aqueous equilibrium C6H21N4³⁺ ⇌ C6H20N4²⁺ + H⁺, ligand, in any protonation state: triethylenetetramine | r2SCAN-D4/SMD//B3LYP-D4 with 12 explicit outer waters (remark: the method's mean absolute error on like measurements is 2.0 log units) | pKa at 25 °C: 7.2
solution-phase equilibrium [Si(OH)3(H2O)2]⁺ ⇄ [Si(OH)4] + H⁺ + H2O (solvent: water) | DLPNO-CCSD(T)/CBS//B3LYP-D4 plus ωB97M-V/SMD solvation with no outer waters and a literature proton hydration energy (remark: the same calculation in ωB97M-V/SMD missed its lab check; the method's mean absolute error on like measurements is 4.4 log units) | pKa at 25 °C: -15.7
the aqueous equilibrium [GeCl3(OH)2]⁻ + H2O ⇌ [GeCl3(OH)3]²⁻ + H⁺ | PBE0-D3(BJ)/SMD//B3LYP-D4 with no outer waters and a literature proton hydration energy (remark: the same calculation in ωB97M-V/SMD missed its lab check; the method's mean absolute error on like measurements is 4.1 log units) | pKa at 25 °C: 14.7
the aqueous equilibrium [In(NH2OH)(H2O)5]³⁺ ⇌ [In(NH2OH)(OH)(H2O)4]²⁺ + H⁺, ligand, in any protonation state: hydroxylamine | r2SCAN-D4/SMD//B3LYP-D4 with no outer waters and a literature proton hydration energy (remark: the same calculation in ωB97M-V/SMD missed its lab check; the method's mean absolute error on like measurements is 4.0 log units) | pKa at 25 °C: -1.9
the aqueous equilibrium [WO2(C2O4)(OH)(H2O)]⁻ ⇌ [WO2(C2O4)(OH)2]²⁻ + H⁺, ligand, in any protonation state: oxalate | r2SCAN-D4/SMD//B3LYP-D4 with no outer waters and a literature proton hydration energy (remark: the same calculation in ωB97M-V/SMD missed its lab check; the method's mean absolute error on like measurements is 4.0 log units) | pKa at 25 °C: 4.4
ionization equilibrium [Au(H2O)2]⁺ ⇌ H⁺ + [Au(OH)(H2O)] in aqueous media | ωB97M-V/SMD//B3LYP-D4 with 12 explicit outer waters (remark: this method missed its lab check; the method's mean absolute error on like measurements is 1.6 log units) | pKa at 25 °C: 4.5 | standard Gibbs energy of reaction at 25 °C: 25.7 kJ/mol
ionization equilibrium [In(C2O4)(H2O)4]⁺ ⇌ H⁺ + [In(C2O4)(OH)(H2O)3] in aqueous media, ligand, in any protonation state: oxalate | ωB97M-V/SMD//B3LYP-D4 with 12 explicit outer waters plus a DLPNO-CCSD(T) correction found without them (remark: the same calculation in ωB97M-V/SMD missed its lab check; the method's mean absolute error on like measurements is 1.9 log units; a structure keeps a stray imaginary mode) | pKa at 25 °C: 4.6
acid dissociation [Zn(OH)2(H2O)3] ⇌ [Zn(OH)3(H2O)]⁻ + H2O + H⁺ in aqueous solution | ωB97M-V/C-PCM//B3LYP-D4 with no outer waters and a literature proton hydration energy (remark: the same calculation in ωB97M-V/SMD missed its lab check) | pKa at 25 °C: 10.5
ionization equilibrium [Cu(HSO4)(H2O)5]⁺ ⇌ H⁺ + [Cu(SO4)(H2O)5] in aqueous media, ligand, in any protonation state: sulfate | PBE0-D3(BJ)/SMD//B3LYP-D4 with 12 explicit outer waters (remark: the same calculation in ωB97M-V/SMD missed its lab check; the method's mean absolute error on like measurements is 2.2 log units) | pKa at 25 °C: -2.7
the aqueous equilibrium [VO(H2O)5]²⁺ ⇌ [VO(OH)(H2O)4]⁺ + H⁺ | ωB97M-V/SMD//B3LYP-D4 with 12 explicit outer waters (remark: this method missed its lab check; the method's mean absolute error on like measurements is 1.6 log units; a structure keeps a stray imaginary mode) | pKa at 25 °C: 3.4 | standard Gibbs energy of reaction at 25 °C: 19.3 kJ/mol
the aqueous equilibrium [Ni(OH)(H2O)5]²⁺ ⇌ [Ni(OH)2(H2O)4]⁺ + H⁺ | PBE0-D3(BJ)/SMD//B3LYP-D4 with 12 explicit outer waters (remark: the same calculation in ωB97M-V/SMD missed its lab check; the method's mean absolute error on like measurements is 2.2 log units; a ligand is largely a radical, so the oxidation state is only formal) | pKa at 25 °C: 3.0
formation of [B(O2)(OH)3]²⁻(aq) and H⁺(aq) from [B(HO2)(OH)3]⁻(aq), ligand, in any protonation state: peroxide | PBE0-D3(BJ)/SMD//B3LYP-D4 with 12 explicit outer waters (remark: the same calculation in ωB97M-V/SMD missed its lab check; the method's mean absolute error on like measurements is 2.2 log units) | pKa at 25 °C: 9.3
aqueous equilibrium [Ti(H2O)7]⁴⁺ ⇌ [Ti(OH)(H2O)5]³⁺ + H2O + H⁺ | r2SCAN-D4/SMD//B3LYP-D4 with no outer waters and a literature proton hydration energy (remark: the same calculation in ωB97M-V/SMD missed its lab check; the method's mean absolute error on like measurements is 4.0 log units) | pKa at 25 °C: -23.1
acid ionization [MoO2(H2PO4)(OH)(H2O)2](aq) ⇌ H⁺(aq) + [MoO2(HPO4)(OH)(H2O)2]⁻(aq), ligand, in any protonation state: phosphate | ωB97M-V/C-PCM//B3LYP-D4 with no outer waters and a literature proton hydration energy (remark: the same calculation in ωB97M-V/SMD missed its lab check) | pKa at 25 °C: -2.5
acid dissociation [Ni(C6H5N3)(H2O)5]²⁺ ⇌ [Ni(C6H4N3)(H2O)5]⁺ + H⁺ in water, ligand, in any protonation state: benzotriazole | r2SCAN-D4/SMD//B3LYP-D4 with no outer waters and a literature proton hydration energy (remark: the same calculation in ωB97M-V/SMD missed its lab check; the method's mean absolute error on like measurements is 4.0 log units) | pKa at 25 °C: 6.2
formation of [AsO2(OH)]²⁻(aq) and H⁺(aq) from [AsO(OH)2]⁻(aq) | DLPNO-CCSD(T)/CBS//B3LYP-D4 plus ωB97M-V/SMD solvation with no outer waters and a literature proton hydration energy (remark: the same calculation in ωB97M-V/SMD missed its lab check; the method's mean absolute error on like measurements is 4.4 log units) | pKa at 25 °C: 23.1